Simulation summary

orthorhombic Au3Se2TaTe2 (Cmm2, No. 35) by DFT (PBEsol) -> formation energy per atom -0.2 eV atom⁻¹
YWO4 (Cmmm), -3% biaxial strain in the (001) plane by hybrid DFT (HSE06) -> calculated energy band gap 0.0 eV
orthorhombic Al3Cu2NiY2Zr (Amm2, No. 38) by hybrid DFT (HSE06) (remark: doubtful: it relaxed to a cell whose proportions differ from the given one's by over 8%) -> calculated energy band gap 0.0 eV
AuCuGa2O4 (P-6m2), at 4 GPa by hybrid DFT (HSE06) -> atomic volume 11 Å^3/atom
Be2Zn3S4Te (R3m) by PET-OMAD-S (machine-learned potential) -> Hill shear modulus 37.18 GPa, E_VRH 95.62 GPa, stiffness matrix element C11 125.3 GPa, stiffness matrix element C12 52.83 GPa, stiffness matrix element C13 41.63 GPa, stiffness matrix element C33 147.3 GPa
tetragonal AlMo2Rh (P4/mmm, No. 123) by BEEF-vdW -> atomic volume 15 Å^3/atom
trigonal Cd3HgSeTe3 (P3m1, No. 156) by PET-OMAD-S+D3(BJ) (machine-learned potential) -> stiffness matrix element C44 9.70 GPa, ν_VRH 0.388, longitudinal sound speed in the polycrystalline material 3.092 km s⁻¹, transverse sound velocity vt of the polycrystalline aggregate 1.325 km s⁻¹, Debye temperature from elastic constants 141.0 K
rock-salt TiC (Fm-3m), +2% uniaxial strain along [111] by DFT (PBEsol) -> minimum optical phonon frequency ω_min at the Γ point (imaginary modes negative) 522.0 cm^-1
ZnCd3Te3S (Cm) by DFT (PBEsol) (remark: doubtful) -> static k value 12
rhombohedral BaLaNO (R3m, No. 160) by DFT (r2SCAN) -> mass density 6.372 g/cm^3, average nearest-neighbor distance 2.609 angstrom, cell length a 3.808 angstrom, lattice parameter c 19.06 angstrom, mean distance between the barium site and the 6 closest atoms 2.839 angstrom
triclinic Hf2NbS12V5 (P1, No. 1) by DFT (r2SCAN) -> atomic volume 20 Å^3/atom
monoclinic Ba3Ra2Se6Sr (Cm, No. 8) by PET-MAD-S 1.6 (machine-learned potential) -> atomic volume 37 Å^3/atom